First-principles data

We ran RPBE on a (100)-oriented monoclinic TlSb surface (C2/m) and found that its surface energy is 0.00 J/m².
When Cu2Al2SeS3 (C2) is calculated with r2SCAN, the volume is 19.1 Å³ per atom.